First-principles data

[DD-r²SCANH] AgInSiS4 (I-4), using the AgInSiSe4 cell parameters: computed lowest direct bandgap = 3.566 eV